Task: estimate the DFT-HSE06 result for Cs2AgYCl6 [Fm-3m] (on the lattice of Cs2AgSbCl6).
Answer: calculated minimum direct energy gap 5.798 eV

Q: What does rVV10 give for Cd6SSeTe4 [P3m1]?
A: The density of electronic states g(E) within roughly 0.4 eV on either side of the Fermi level is 0.389 states/eV per atom.